DFT results

Compound; Space group; Case; Functional; Remark; ε(0); measured
Cu₃VS₃Se; R3m; +1.5% uniaxial deformation along [112̄0]; DFT-PBEsol; -; 8.3; -
CsRbAl₂S₄; C2; -; r2SCAN+D4; -; 7.2; -
AcSCl; F4̄3m; -; DFT-PBEsol; -; 12.2; -
cubic CaZrF6; Fm-3m; +1.6% biaxial strain in the (001) plane; DFT-PBEsol; -; 6.0; -
NaVCl6; R-3; -; DFT-PBEsol; doubtful; 11.7; -
Be₂Zn₂TeSe₃; Pm; -; DFT-PBEsol; -; 9.4; -
Cs₂Al₂Se₃S; Pm; -; DFT-r2SCAN; -; 7.0; -
IrBiS; P2₁3; -; DFT-PBEsol; doubtful; 31.3; -
MgHgZn₃S₅; R3m; -; DFT-PBEsol; doubtful; 10.5; -
chalcopyrite LiInTe₂; -; biaxial ε_∥ = +0.8%, (110) plane; DFT-r2SCAN; -; 9.1; unstrained LiInTe2 (tetragonal, I-42d): static permittivity = 7.9
Na₅LiTePo₂; Imm2; -; DFT-PBEsol; -; 9.2; -
Ba₂CuO₂F; R3̄m; biaxial ε_∥ = +2%, (0001) plane; DFT-r2SCAN; -; 12.1; -
La3CuSnSe7; P63; -; DFT-PBEsol; doubtful; 18.3; -
MgO; P4₂/mnm; -; DFT (LDA); -; 5.5; MgO (phase not stated): static permittivity = 9.6 (80 K, at 10-1000 GHz)
K₂InBiCl₆; R3; [112̄0]–[0001] shear strain: +2.25%; DFT-PBEsol; -; 15.1; -
CaH₄O₂BrCl; Cm; -; DFT-PBEsol; -; 4.6; -